First-principles data

[DFT (LDA)] Pt3Se4S2 (R3, #146), two-dimensional structure, 2L (remark: doubtful): electron affinity χ = 4.6 eV
[DFT-PBE] CuAlI4 (C2/m, #12), two-dimensional structure, layer count 1: electron affinity χ = 3.8 eV
[DFT-r2SCAN] WMoO6 (Pmn2_1, #31), two-dimensional structure, layer count 1 (remark: doubtful): electron affinity χ = 7.1 eV
[DFT-PBE] carbon, substitutional O impurity (OC) in a sheet, 1 out of 32: electron affinity χ = 3.5 eV
[SCAN] Sb4S3Te3, sheet: electron affinity χ = 4.8 eV
[DFT-PBEsol] InGa2PAs2 (I-4m2), (100) surface, 6.1 Å film: electron affinity χ = 4.9 eV
[WC] MgCdS2(11-20) surface (P3m1, #156), 8.2 Å thin film: electron affinity χ = 3.9 eV
[DFT-r2SCAN] CuPt-ordered InGaSb2(11-20) surface, 6.8 Å thin film: electron affinity χ = 4.5 eV